- Eu2CoS2Te2O14 (space group P-1): r2SCAN (remark: doubtful) maximum local spin moment 6.242 μ_B
- Ni3Fe (space group P4/nmm), (100) surface plane, film 4.9 angstroms in thickness: r²SCAN+rVV10 electronic DOS in a window of about ±0.2 eV centered on the Fermi energy 0.838 states/eV per atom, spin polarisation of the electronic states near the Fermi level -61.09 %, maximum local spin moment 3.087 μ_B
- Ti2Co7 (space group Fmmm), (001) surface plane, film 11.6 angstroms in thickness: EAM (force field) specific surface energy 1.67 J/m²
- GaAl3N2Sb2 (space group Cmm2), S substitutional on Sb (S_Sb), 1 of 8 replaced: r²SCAN+SOC (remark: doubtful: it includes the strain energy of another functional's geometry) substitution energy E_sub -1.44 eV
- PtNb2Te6 (space group C2/m), 2D sheet, 1 ML: HSE06 vacuum work function 4.83 eV
- WNbS4 (space group P-6m2): r2SCAN electronic DOS in a window of about ±0.4 eV centered on the Fermi energy 0.366 states/eV per atom
- CsAlH2 (space group Cmcm), (100) surface plane, film 5.9 angstroms in thickness: r²SCAN+SOC (remark: doubtful: it includes the strain energy of another functional's geometry) specific surface energy 0.30 J/m²
- TiPt6Ga (space group P4/mmm): HSEsol electronic DOS in a window of about ±0.4 eV centered on the Fermi energy 0.394 states/eV per atom
- LiMgLa2Rh2Si4 (space group C222): MS-PBEl electronic DOS in a window of about ±0.4 eV centered on the Fermi energy 0.592 states/eV per atom
- full-Heusler MnFe2Si, Bi substitutional on Fe (Bi_Fe), 1 of 16 replaced: PBEsol electronic DOS in a window of about ±0.4 eV centered on the Fermi energy 0.889 states/eV per atom, spin polarisation of the electronic states near the Fermi level 68.68 %, net spin magnetic moment per cell 27.01 μ_B, maximum local spin moment 2.429 μ_B
- SnGe (space group P-6m2), neutral Cu interstitial (Cu_i), 36-atom supercell: HSE06 calculated gap between the highest occupied and lowest unoccupied levels 0.000 eV
- Pt3Pd2Ga (space group C2/m): PBEsol average volume per atom 14.7 Å^3/atom